Relaxed structures from a DFT study of interstitial H in amorphous In-W-Zn oxide (In:W:Zn = 3:1:2)

They can include metastable forms and reference structures, such as a clean host or a free molecule. Learned potentials proposed many of the starting structures, and made any amorphous part.

A periodic cell (HIn30O95W10Zn20, charge -1), relaxed in r2SCAN:
156
Lattice="12.6361 0 0 0 12.6361 0 0 0 12.6361" pbc="T T T"
O 3.078 7.012 0.011
O 1.141 9.143 0.108
O 4.138 11.325 0.133
Zn 11.861 0.699 0.323
W 12.342 10.186 0.338
O 9.692 5.619 0.43
In 4.885 6.081 0.445
In 2.462 12.621 0.448
O 11.177 8.754 0.606
O 10.937 11.582 0.606
O 10.083 1.549 0.659
O 4.304 4.087 0.831
Zn 11.829 6.247 1.017
O 6.105 8.983 0.992
In 8.835 12.173 0.973
O 3.99 1.363 1.052
O 0.833 1.463 1.141
In 9.203 8.868 1.122
O 1.182 5.563 1.329
O 6.872 5.826 1.253
In 0.924 3.513 1.592
O 6.52 12.022 1.636
O 6.249 2.405 1.945
O 3.352 9.276 1.888
W 4.391 2.784 2.048
Zn 2.508 7.067 2.019
In 5.069 10.534 2.015
O 12.625 10.409 2.225
Zn 7.027 4.173 2.355
O 9.128 10.544 2.421
O 11.718 3.484 2.467
O 4.489 6.742 2.519
O 2.216 12.027 2.476
O 8.604 7.68 2.646
In 10.054 2.227 2.722
In 6.528 7.747 2.655
Zn 0.578 0.451 2.759
O 8.707 0.654 2.798
O 2.709 3.116 2.844
O 11.289 6.37 2.833
O 8.771 4.021 3.049
Zn 9.299 6.015 3.206
In 1.866 9.94 3.173
In 6.704 0.772 3.273
O 11.425 0.357 3.449
O 1.461 7.872 3.441
In 10.902 11.021 3.413
O 5.235 4.12 3.479
O 6.323 9.672 3.678
O 4.607 1.459 3.843
Zn 12.155 7.708 3.915
O 4.44 11.256 3.941
Zn 8.027 10.56 4.019
In 11.579 4.637 4.229
In 2.961 0.041 4.379
O 1.182 1.28 4.432
O 0.984 4.789 4.438
O 11.2 9.251 4.45
In 4.812 5.968 4.48
O 6.656 6.888 4.564
O 10.611 2.733 4.836
In 1.962 3.105 4.95
O 1.685 10.989 4.937
O 6.875 11.977 4.872
O 7.382 2.159 5.048
O 9.809 5.438 5.028
Zn 1.486 6.574 5.092
Zn 8.822 3.597 5.203
In 5.454 2.918 5.276
O 9.515 10.849 5.266
In 11.81 1.184 5.448
W 5.423 10.425 5.368
H 12.626 7.085 5.522
O 4.296 9.035 5.497
O 3.249 6.43 5.83
Zn 7.372 7.666 6.132
O 3.567 3.113 6.168
O 5.615 4.843 6.152
O 6.926 9.619 6.211
O 9.415 7.934 6.296
W 10.35 9.467 6.267
In 7.582 0.492 6.469
O 11.713 12.086 6.466
O 2.693 0.381 6.566
O 0.486 2.511 6.638
O 4.828 11.588 6.595
In 0.834 10.967 6.807
O 11.83 4.873 6.858
Zn 10.02 5.726 6.912
O 12.004 9.283 6.913
O 5.612 1.449 7.058
O 9.397 1.091 7.227
O 8.711 4.157 7.201
In 3.5 8.222 7.25
In 3.868 4.877 7.449
Zn 7.025 4.974 7.506
W 4.026 0.804 7.662
O 1.773 4.659 7.753
O 2.129 9.613 7.803
W 0.198 3.819 7.863
O 9.699 10.205 7.85
Zn 10.299 12.14 7.863
O 7.147 6.914 7.98
Zn 7.162 9.956 8.162
O 7.267 11.907 8.158
Zn 9.352 2.705 8.337
O 5.241 9.09 8.361
O 3.379 2.252 8.62
O 10.412 6.545 8.61
O 3.752 6.665 8.567
O 11.35 2.785 8.714
O 5.594 4.61 8.796
O 0.411 11.555 8.823
O 4.11 12.36 9.045
Zn 8.659 7.218 9.232
O 0.328 7.752 9.384
In 5.522 7.083 9.529
O 1.071 2.854 9.552
O 12.273 4.937 9.642
In 1.004 9.753 9.627
O 7.978 9.04 9.74
O 7.976 2.275 9.843
In 4.529 10.413 9.784
O 9.88 12.053 9.868
In 7.776 0.048 9.974
W 11.676 6.75 10.037
Zn 11.952 12.176 10.237
In 9.807 9.971 10.39
W 2.944 2.74 10.45
In 6.385 3.802 10.472
O 8.438 5.668 10.49
W 12.012 3.077 10.653
O 10.437 7.903 10.686
O 2.714 10.045 10.661
O 4.713 2.571 10.831
O 6.215 11.294 10.792
O 11.91 1.293 11.018
O 2.697 4.402 11.048
O 5.034 8.613 11.037
O 11.856 10.231 10.955
O 10.346 3.582 11.053
O 5.973 5.881 11.291
O 2.357 1.439 11.449
In 6.865 9.385 11.681
O 12.353 6.415 11.763
In 8.845 2.36 11.878
O 7.698 0.568 12.037
O 0.269 3.659 12.082
Zn 1.637 5.739 12.056
O 8.689 10.323 12.249
O 7.519 3.896 12.272
W 8.14 5.816 12.272
O 8.054 7.644 12.307
In 3.327 9.135 12.415
O 0.703 11.75 12.389
Zn 5.832 12.388 12.461

A periodic cell (HIn30O95W10Zn20, charge -1), relaxed in HSE06:
156
Lattice="12.6361 0 0 0 12.6361 0 0 0 12.6361" pbc="T T T"
O 3.094 7.01 0.022
O 1.131 9.132 0.118
O 4.14 11.33 0.129
Zn 11.861 0.727 0.286
W 12.368 10.21 0.329
O 9.661 5.578 0.414
In 4.889 6.069 0.454
In 2.483 12.625 0.461
O 11.15 8.842 0.582
O 10.957 11.623 0.567
O 10.089 1.593 0.66
O 4.312 4.089 0.856
Zn 11.843 6.133 1.013
O 6.132 9.017 1.028
In 8.879 12.193 0.978
O 3.963 1.393 1.079
O 0.837 1.45 1.131
O 6.866 5.82 1.246
In 9.204 8.867 1.16
O 1.192 5.518 1.308
In 0.93 3.481 1.572
O 6.501 12.041 1.668
O 3.354 9.302 1.883
O 6.233 2.413 1.962
Zn 2.513 7.056 2.019
In 5.062 10.552 2.026
W 4.382 2.795 2.072
O 12.627 10.421 2.216
Zn 7.026 4.174 2.362
O 9.147 10.568 2.406
O 11.735 3.481 2.462
O 4.497 6.745 2.521
O 2.228 12.025 2.479
In 10.059 2.239 2.72
O 8.586 7.67 2.652
In 6.517 7.768 2.67
Zn 0.584 0.44 2.751
O 8.701 0.683 2.778
O 2.7 3.143 2.844
O 11.289 6.35 2.815
O 8.769 4.016 3.064
Zn 9.309 6.015 3.226
In 1.86 9.945 3.167
In 6.707 0.799 3.282
O 11.438 0.344 3.449
O 1.467 7.88 3.425
In 10.915 11.015 3.407
O 5.223 4.128 3.491
O 6.319 9.697 3.696
O 4.588 1.482 3.849
Zn 12.164 7.692 3.889
Zn 8.016 10.622 3.982
O 4.436 11.264 3.955
In 11.592 4.625 4.215
In 2.956 0.038 4.375
O 1.198 1.297 4.419
O 11.19 9.229 4.424
O 0.975 4.797 4.463
In 4.811 5.969 4.484
O 6.622 6.92 4.569
O 10.629 2.716 4.823
In 1.966 3.119 4.94
O 1.65 10.996 4.925
O 6.867 12.005 4.882
O 9.851 5.417 5.03
O 7.347 2.167 5.062
Zn 1.499 6.582 5.1
Zn 8.838 3.579 5.213
O 9.539 10.851 5.188
In 5.432 2.934 5.287
In 11.854 1.188 5.424
W 5.43 10.441 5.373
H 12.627 7.107 5.516
O 4.302 9.073 5.528
O 3.269 6.462 5.832
O 3.556 3.199 6.147
O 5.63 4.856 6.151
Zn 7.335 7.68 6.151
O 9.386 7.911 6.247
W 10.302 9.441 6.205
O 6.911 9.64 6.222
O 2.716 0.392 6.544
In 7.516 0.519 6.498
O 11.717 12.132 6.482
O 0.494 2.544 6.622
O 4.84 11.604 6.595
In 0.787 10.931 6.786
O 11.875 4.905 6.898
Zn 10.043 5.705 6.921
O 11.917 9.302 6.922
O 5.574 1.462 7.076
O 8.713 4.162 7.203
O 9.319 1.089 7.261
In 3.526 8.243 7.275
In 3.883 4.91 7.441
Zn 7.026 4.984 7.519
W 4.026 0.743 7.672
O 2.059 9.542 7.749
O 9.551 10.222 7.696
O 1.797 4.648 7.798
Zn 10.231 12.115 7.793
W 0.223 3.824 7.869
O 7.148 6.925 8.007
Zn 7.256 9.989 8.165
O 7.206 11.944 8.191
Zn 9.344 2.709 8.35
O 5.252 9.091 8.393
O 3.355 2.173 8.621
O 10.426 6.543 8.625
O 3.784 6.677 8.565
O 11.365 2.791 8.691
O 5.594 4.593 8.796
O 0.45 11.524 8.8
O 4.082 12.288 9.037
Zn 8.675 7.239 9.241
O 0.333 7.738 9.41
O 1.063 2.839 9.549
In 5.53 7.1 9.544
O 12.271 4.92 9.65
In 1.032 9.739 9.609
O 8.031 9.065 9.773
In 4.58 10.4 9.83
O 9.873 11.974 9.824
O 7.962 2.262 9.867
In 7.803 0.044 9.982
W 11.684 6.74 10.043
Zn 11.934 12.163 10.154
W 2.931 2.717 10.435
In 6.365 3.794 10.47
O 8.43 5.689 10.503
In 9.83 9.958 10.523
W 11.996 3.058 10.629
O 2.747 9.96 10.634
O 10.47 7.894 10.697
O 4.694 2.574 10.804
O 6.246 11.284 10.823
O 11.898 1.272 10.969
O 10.33 3.545 11.008
O 11.892 10.243 10.951
O 2.672 4.359 11.052
O 5.067 8.606 11.074
O 5.969 5.884 11.296
O 2.37 1.424 11.439
In 6.883 9.375 11.711
O 12.351 6.384 11.759
In 8.831 2.372 11.89
O 7.75 0.548 12.042
Zn 1.656 5.745 12.044
O 0.219 3.61 12.073
O 7.502 3.897 12.249
W 8.121 5.817 12.27
O 8.067 7.64 12.334
O 8.685 10.319 12.296
In 3.321 9.131 12.425
O 0.748 11.73 12.409
Zn 5.867 12.366 12.478

A periodic cell (HIn30O95W10Zn20, charge -1), relaxed in r2SCAN:
156
Lattice="12.6361 0 0 0 12.6361 0 0 0 12.6361" pbc="T T T"
O 3.003 6.975 0.12
Zn 11.752 0.856 0.223
In 2.622 0.11 0.371
O 0.978 8.961 0.401
W 12.383 10.314 0.356
O 9.674 5.452 0.49
O 10.974 11.682 0.469
O 10.024 1.706 0.561
O 4.61 4.345 0.689
In 4.969 6.61 0.734
O 3.967 1.679 0.857
O 0.809 1.365 1.017
In 8.892 12.249 1.02
Zn 11.677 5.513 1.077
O 6.014 8.71 1.139
O 11.236 8.914 1.16
O 1.172 5.389 1.349
O 6.936 5.939 1.44
In 9.218 8.964 1.441
In 1.006 3.323 1.648
O 6.531 11.991 1.591
O 6.353 2.53 1.806
O 3.359 9.495 1.774
W 4.539 2.967 1.931
In 5.14 10.512 1.984
Zn 2.318 6.849 2.127
O 11.699 3.714 2.265
O 0.047 10.782 2.357
O 2.439 12.175 2.384
Zn 7.04 4.266 2.483
Zn 0.585 0.234 2.619
In 10.056 2.371 2.614
O 9.214 10.728 2.618
O 8.693 0.818 2.735
O 2.856 3.327 2.743
O 11.204 6.361 2.788
O 4.295 6.806 2.771
Zn 12.094 8.053 2.792
In 6.522 7.723 2.991
O 8.593 7.829 3.021
O 8.806 4.118 3.075
In 6.732 0.795 3.228
In 1.93 10.084 3.154
O 11.385 0.539 3.251
Zn 9.267 6.078 3.312
O 1.342 7.976 3.428
O 4.755 1.542 3.51
O 5.32 4.165 3.557
O 6.35 9.711 3.741
In 10.965 11.191 3.755
O 4.548 11.383 3.881
O 1.187 1.546 4.121
In 3.08 0.311 4.25
In 11.55 4.773 4.239
O 11.376 9.175 4.258
Zn 8.131 10.484 4.258
O 0.907 5 4.559
O 10.638 2.865 4.731
In 4.574 5.884 4.681
O 6.428 6.814 4.841
In 2.044 3.263 4.928
O 1.886 11.236 4.87
O 6.967 12.009 4.887
O 7.351 2.223 5.013
O 9.754 5.451 5.134
In 11.911 1.339 5.205
Zn 8.781 3.631 5.187
Zn 1.287 6.835 5.178
In 5.364 2.831 5.327
H 3.362 4.369 5.299
W 5.412 10.554 5.352
O 9.647 10.483 5.477
O 4.17 9.291 5.565
O 3.547 1.78 5.813
O 11.853 12.028 5.835
O 3.103 6.721 6.038
O 12.135 7.506 6.025
W 10.813 8.726 6.01
Zn 7.273 7.685 6.304
O 6.778 9.63 6.29
O 9.289 7.844 6.398
In 7.544 0.605 6.498
O 0.559 2.484 6.541
O 5.337 4.641 6.469
O 4.795 11.81 6.529
In 0.967 11.272 6.739
O 9.571 0.894 6.947
O 11.786 4.796 6.889
Zn 10.206 11.682 7.002
Zn 9.938 5.564 7.052
O 5.722 1.548 7.163
O 2.433 0.058 7.287
O 8.569 4.063 7.279
In 3.419 8.458 7.364
O 11.237 9.755 7.408
W 4.041 0.751 7.613
O 1.706 9.527 7.615
O 1.804 4.6 7.683
W 0.217 3.741 7.816
Zn 6.866 4.827 7.826
In 3.775 5.18 7.776
O 7.47 11.814 8.044
O 6.992 6.882 8.101
Zn 9.446 2.494 8.165
Zn 6.913 10.007 8.308
O 3.45 2.37 8.511
O 11.392 2.7 8.63
O 5.071 9.319 8.573
O 10.366 6.474 8.717
O 0.233 11.627 8.716
O 3.593 6.958 8.804
O 4.432 12.53 9.13
O 5.415 4.868 9.21
Zn 8.608 7.226 9.208
O 1.064 2.811 9.485
O 0.278 7.716 9.497
In 0.788 9.807 9.515
O 12.31 4.865 9.591
O 8.415 1.928 9.706
In 5.443 7.283 9.662
O 9.836 11.649 9.687
Zn 11.569 12.446 9.729
O 8.004 9.018 9.794
In 7.914 12.55 9.916
W 11.653 6.678 10.14
In 4.455 10.663 10.181
W 2.915 2.614 10.309
W 11.989 3.115 10.61
O 8.448 5.869 10.624
O 2.538 9.929 10.569
In 9.811 9.855 10.706
O 10.484 7.853 10.844
O 6.443 11.178 10.782
O 11.802 1.291 10.901
O 4.652 2.415 10.871
O 10.36 3.68 11.022
O 2.745 4.292 10.988
O 11.906 10.097 11.129
O 2.293 1.232 11.191
In 5.572 4.222 11.199
O 4.95 8.755 11.237
O 6.001 6.271 11.555
In 8.734 2.438 11.714
O 12.309 6.177 11.805
In 6.891 9.301 11.82
O 7.753 0.567 12.019
O 0.294 3.531 12.06
Zn 1.678 5.602 12.1
O 7.424 3.999 12.197
W 8.141 5.873 12.376
In 3.006 9.063 12.387
O 4.234 11.502 12.393
Zn 5.973 12.442 12.372
O 8.672 10.309 12.472
O 1 11.53 12.538
O 8.223 7.715 12.554

A periodic cell (HIn30O95W10Zn20, charge -1), relaxed in HSE06:
156
Lattice="12.6361 0 0 0 12.6361 0 0 0 12.6361" pbc="T T T"
O 3.014 6.99 0.136
Zn 11.752 0.865 0.201
W 12.39 10.325 0.346
In 2.622 0.11 0.373
O 0.994 9 0.411
O 9.655 5.444 0.475
O 10.979 11.682 0.473
O 10.027 1.72 0.563
O 4.609 4.335 0.707
In 4.969 6.586 0.744
O 3.952 1.689 0.868
O 0.807 1.376 1.016
In 8.903 12.247 1.015
Zn 11.672 5.494 1.063
O 6.011 8.701 1.155
O 11.244 8.933 1.154
O 1.169 5.38 1.329
O 6.932 5.922 1.431
In 9.234 8.959 1.439
In 1.005 3.326 1.625
O 6.496 11.986 1.613
O 6.334 2.53 1.816
O 3.369 9.535 1.772
W 4.527 2.962 1.937
In 5.163 10.487 2.038
Zn 2.324 6.838 2.127
O 11.707 3.698 2.266
O 0.056 10.791 2.349
O 2.446 12.182 2.383
Zn 7.035 4.255 2.491
Zn 0.593 0.241 2.609
In 10.055 2.363 2.614
O 9.213 10.73 2.599
O 8.678 0.823 2.71
O 2.845 3.332 2.733
O 11.215 6.349 2.773
O 4.304 6.795 2.771
Zn 12.102 8.045 2.78
In 6.536 7.723 2.99
O 8.595 7.81 2.989
O 8.802 4.1 3.089
In 1.925 10.092 3.142
In 6.728 0.803 3.232
O 11.389 0.532 3.254
Zn 9.285 6.07 3.321
O 1.352 7.981 3.413
O 4.748 1.542 3.503
O 5.3 4.158 3.57
In 10.971 11.188 3.708
O 6.356 9.701 3.761
O 4.551 11.369 3.91
O 1.208 1.547 4.122
In 3.086 0.296 4.25
In 11.56 4.756 4.215
O 11.38 9.185 4.231
Zn 8.129 10.514 4.24
O 0.904 4.994 4.557
O 10.657 2.847 4.719
In 4.596 5.887 4.677
O 6.438 6.819 4.831
In 2.054 3.266 4.906
O 1.883 11.226 4.863
O 6.959 12.014 4.893
O 7.322 2.209 5.026
O 9.792 5.432 5.129
In 11.959 1.35 5.177
Zn 8.793 3.605 5.193
Zn 1.296 6.831 5.168
In 5.347 2.82 5.33
H 3.36 4.335 5.358
O 9.672 10.508 5.424
W 5.42 10.559 5.378
O 4.198 9.293 5.596
O 3.558 1.742 5.81
O 11.89 12.068 5.847
O 3.124 6.717 6.023
O 12.139 7.536 6.004
W 10.821 8.742 5.976
Zn 7.279 7.7 6.302
O 6.787 9.647 6.303
O 9.303 7.87 6.351
In 7.501 0.594 6.524
O 0.569 2.519 6.531
O 5.329 4.639 6.457
O 4.812 11.804 6.54
In 0.976 11.265 6.744
O 11.826 4.821 6.914
Zn 10.216 11.723 6.909
O 9.51 0.89 6.968
Zn 9.959 5.541 7.05
O 5.699 1.547 7.181
O 2.443 0.039 7.285
O 8.569 4.062 7.275
In 3.425 8.465 7.369
O 11.232 9.774 7.357
W 4.027 0.753 7.627
O 1.719 9.526 7.617
O 1.819 4.601 7.722
W 0.236 3.75 7.82
Zn 6.862 4.84 7.814
In 3.779 5.2 7.754
O 6.989 6.894 8.105
O 7.446 11.825 8.081
Zn 9.431 2.489 8.187
Zn 6.905 10.014 8.335
O 3.421 2.339 8.525
O 11.398 2.72 8.614
O 5.064 9.319 8.596
O 10.36 6.472 8.718
O 0.235 11.591 8.726
O 3.613 6.964 8.783
O 4.418 12.507 9.116
O 5.405 4.873 9.199
Zn 8.605 7.23 9.219
O 1.05 2.818 9.486
O 0.262 7.72 9.483
In 0.817 9.796 9.521
O 12.297 4.868 9.593
O 8.402 1.914 9.732
In 5.439 7.293 9.665
Zn 11.571 12.409 9.741
O 8.006 9.018 9.819
O 9.827 11.647 9.782
In 7.92 12.54 9.941
W 11.65 6.682 10.124
In 4.457 10.666 10.201
W 2.894 2.634 10.316
W 11.964 3.115 10.593
O 8.425 5.873 10.637
O 2.551 9.895 10.578
In 9.806 9.843 10.737
O 10.486 7.85 10.827
O 6.447 11.17 10.805
O 11.794 1.297 10.875
O 4.628 2.454 10.858
O 10.339 3.663 10.994
O 2.706 4.295 10.991
O 11.913 10.083 11.143
O 2.286 1.274 11.214
In 5.593 4.224 11.174
O 4.964 8.752 11.247
O 5.982 6.261 11.557
In 8.726 2.427 11.726
O 12.306 6.194 11.78
In 6.892 9.293 11.832
O 7.761 0.553 12.043
O 0.239 3.528 12.048
Zn 1.674 5.637 12.091
O 7.421 3.994 12.181
O 4.205 11.53 12.336
W 8.128 5.87 12.378
In 3.027 9.07 12.403
Zn 5.969 12.421 12.39
O 8.667 10.289 12.491
O 0.981 11.555 12.536
O 8.214 7.701 12.566
